Computed values

Calculations on gaseous MgCpCl⁻ (doublet, anion of: chloro(cyclopentadienyl)magnesium) with ωB97X-D3(BJ) yield a shortest centre–ligand Mg–C bond distance of 2.415 Å, a largest Mg–C separation between centre and ligand of 2.536 Å, a Mg–Cl separation of 2.342 Å and a ∠(Cl–Mg–Cp_cent) of 124 deg.